Calculated properties

KAuZn3 (I4mm) by r²SCAN -> density 6.72 g/cm³, energy above competing phases 105 meV/atom, cohesive energy 1.85 eV/atom, states at Fermi level 0.33 per eV per atom
NaLaPdO<sub>3</sub> (C2/m) by r²SCAN -> density 6.17 g/cm³, energy above competing phases 39 meV/atom, cohesive energy 5.08 eV/atom
CaCdGe (P4/nmm) by GGA-PBE -> density 5.14 g/cm³, energy above competing phases 55 meV/atom, cohesive energy 2.58 eV/atom, states at Fermi level 0.22 per eV per atom
LuAlCO (R-3m) by r²SCAN -> density 7.52 g/cm³, cohesive energy 6.48 eV/atom
LiPdH (P4/mmm) by r²SCAN -> density 6.29 g/cm³, energy above competing phases -8 meV/atom, states at Fermi level 0.17 per eV per atom
CaPt2Zn3 (P6/mmm) by r²SCAN -> density 9.99 g/cm³, energy above competing phases 24 meV/atom, cohesive energy 3.68 eV/atom, states at Fermi level 0.33 per eV per atom
CdCl<sub>2</sub> (cadmium chloride) (R-3m) by r2SCAN+rVV10 -> density 4.11 g/cm³, energy above competing phases -135 meV/atom, cohesive energy 2.75 eV/atom; vs experiment: density 4.1 g/cm³, cohesive energy 178.2 kcal/mol, or 2.576 eV per atom (CdCl2 type)
Al(IO<sub>3</sub>)<sub>2</sub>F (P4bm) by r²SCAN -> density 4.47 g/cm³, energy above competing phases 45 meV/atom, cohesive energy 3.62 eV/atom
Y<sub>2</sub>GeCl<sub>2</sub> (R-3m) by r2SCAN+rVV10 -> density 4.06 g/cm³, energy above competing phases -39 meV/atom, cohesive energy 5.03 eV/atom
NaAl(SO<sub>4</sub>)<sub>2</sub> (sodium aluminum sulfate) (P-4) by r²SCAN -> density 2.35 g/cm³, energy above competing phases 110 meV/atom, cohesive energy 4.68 eV/atom; vs experiment: NaAl(SO4)2 (monoclinic, C2/m): density 2.85 g/cm³
LiBiS2 (P4/nmm) by r2SCAN+rVV10 -> density 5.12 g/cm³, energy above competing phases 79 meV/atom, cohesive energy 3.37 eV/atom
Cs2ZnTiSe4 (C222) by r2SCAN+rVV10 -> density 4.84 g/cm³, cohesive energy 3.64 eV/atom
LuPtPb (F-43m) by r²SCAN -> density 13.21 g/cm³, energy above competing phases -6 meV/atom, cohesive energy 5.21 eV/atom, states at Fermi level 0.79 per eV per atom
CsSbO<sub>2</sub> (C2/c) by r2SCAN+rVV10 -> density 5.16 g/cm³, energy above competing phases -39 meV/atom, cohesive energy 4.00 eV/atom
NaUO2(BO3) (Cm) by r2SCAN+rVV10 -> density 5.50 g/cm³, energy above competing phases 40 meV/atom, cohesive energy 6.34 eV/atom; vs experiment: NaUO2(BO3) (orthorhombic, Pbcm): density 5.5 g/cm³ (X-ray)
Ba<sub>2</sub>SnI<sub>6</sub> (P-3) by r2SCAN+rVV10 -> density 5.27 g/cm³, energy above competing phases 15 meV/atom, cohesive energy 3.40 eV/atom
Li<sub>2</sub>Au (P6/mmm) by r²SCAN -> density 7.87 g/cm³, cohesive energy 2.64 eV/atom, states at Fermi level 0.345 per eV per atom
Ra<sub>2</sub>TlBi<sub>2</sub> (Immm) by r2SCAN+rVV10 -> density 8.64 g/cm³, energy above competing phases 56 meV/atom, cohesive energy 2.91 eV/atom, states at Fermi level 0.18 per eV per atom
LiGdReH<sub>6</sub> (R3m) by r²SCAN -> density 6.79 g/cm³, energy above competing phases 81 meV/atom, cohesive energy 3.39 eV/atom
ordered Zr<sub>0.25</sub>Ti<sub>0.75</sub>H (Cmmm) by r²SCAN -> density 4.62 g/cm³, cohesive energy 4.05 eV/atom, states at Fermi level 0.399 per eV per atom
SI<sub>2</sub> (sulfur diiodide) (P4<sub>2</sub>nm) by r²SCAN -> density 4.05 g/cm³, cohesive energy 1.71 eV/atom
ordered In<sub>0.5</sub>Ga<sub>0.5</sub>S (I4/mcm) by r2SCAN+rVV10 -> density 4.52 g/cm³, energy above competing phases 92 meV/atom, cohesive energy 3.61 eV/atom
SiTe (silicon monotelluride) (Cmc2<sub>1</sub>) by r2SCAN+rVV10 -> density 4.51 g/cm³, cohesive energy 3.68 eV/atom
ThPtGa (P-62m) by r²SCAN -> density 12.94 g/cm³, energy above competing phases -42 meV/atom, cohesive energy 5.96 eV/atom, states at Fermi level 0.35 per eV per atom
2H-molybdenum diselenide by r2SCAN+rVV10 -> density 6.81 g/cm³, energy above competing phases -241 meV/atom, cohesive energy 4.56 eV/atom; vs experiment: density 6.9 g/cm³ (hexagonal, 298 K), cohesive energy 4.55 eV per atom (heats of formation)
Rb<sub>3</sub>Ga<sub>4</sub>SbBr<sub>12</sub> (I23) by r2SCAN+rVV10 -> density 4.03 g/cm³, cohesive energy 2.99 eV/atom
Sc<sub>2</sub>O (I4<sub>1</sub>/amd) by r²SCAN -> density 3.77 g/cm³, states at Fermi level 0.51 per eV per atom
Cu<sub>2</sub>ThTe<sub>3</sub> (Cmcm) by r2SCAN+rVV10 -> density 8.17 g/cm³, cohesive energy 4.32 eV/atom
Na2PtAs2 (P4/mbm) by r²SCAN -> density 6.54 g/cm³, cohesive energy 3.31 eV/atom, states at Fermi level 0.232 per eV per atom
PdBi<sub>2</sub> (Pa-3) by r²SCAN -> density 11.21 g/cm³, energy above competing phases 28 meV/atom, cohesive energy 3.07 eV/atom, states at Fermi level 0.37 per eV per atom; vs experiment: PdBi2 (froodite, C2/m): density 11.5 g/cm³ (synthetic, measured)
CsGaTe<sub>2</sub> (C2/c) by r2SCAN+rVV10 -> density 4.79 g/cm³, energy above competing phases 30 meV/atom, cohesive energy 3.07 eV/atom
CaMgTi<sub>2</sub>O<sub>6</sub> (R-3) by r²SCAN -> density 3.82 g/cm³, energy above competing phases 36 meV/atom, cohesive energy 6.33 eV/atom